DFT results

Formula; Case; Functional; Remark; Result
amorphous SiO2 with a surface OH density of 4.1 nm⁻²; band of the umbrella of CH3 bonded to N (2 modes per cell) at the reacting site after the step O-H* + O-Hf(C5H5)(NMe2)2* → (O)2Hf(C5H5)(NMe2)* + HNMe2 (earlier: HfCp(NMe2)3 binds at O-H and loses NMe2 as HNMe2), cell area 1.5 nm²; PBEsol; "not checked against measurements; one small patch, and a learned potential made the glass; the product may have lower forms; rough, from few k-points"; infrared intensity (per cell, summed over both in-plane directions) 3.1 km/mol
otherwise H-terminated Si(110); band of the antisymmetric deformation of SiH3 bonded to Si (2 modes per cell) at the reacting site before the step Si2H5* → SiH* + SiH4(g) (at two bonded surface atoms (Si-Si2H5 and Si-H)), cell area 1.3 nm²; PBEsol; not checked against measurements; infrared intensity (per cell, field normal to the surface) 28 km/mol